Computed values

With LAK on r2SCAN geometries, we obtain for a Ga atom (bonded to 4 O; 3.73 Å from the defect) at interstitial H (charge -1; as a hydroxyl; nearest metals Ga at 2.4 Å, Ga at 2.5 Å, Zn at 2.5 Å, Zn at 3.2 Å and In at 3.4 Å) in InGaZnO₄ (amorphous, low density, 4.75 g/cm³) (remark: such values missed their lab check; a learned potential made the glass; metals trap two of the electrons, and in HSE06 such forms are almost never as stable as charge +1; includes a lasting rearrangement of the glass) a ⁷¹Ga C_Q of 18.0 MHz.